Simulation summary

[r2SCAN] Cr1 La1 Se3 in No. 62: crystal density = 6.23 g cm⁻³, energy relative to the most stable decomposition products = -13 meV per atom, cohesive energy (E_coh) = 4.60 eV/atom
[r2SCAN] Cu1 Si2 Zr1 in No. 129, spin-orbit: if heavy: minimum over directions of the phonon-limited resistivity ρ at 300 K (r2SCAN, with SOC correction if any) = 19.25 micro-ohm cm, resistivity anisotropy ρ_max/ρ_min (r2SCAN, with any spin-orbit correction) = 1.87, r2SCAN Ziman electron-phonon resistivity at 77 K, SOC-corrected where applicable = 2.14 micro-ohm cm, phonon-limited TCR at 300 K (r2SCAN, including any SOC correction) = 0.400 % per K, Drude relaxation time at 300 K = 11.7 fs, plasma energy ħω_p (r2SCAN) = 4.29 eV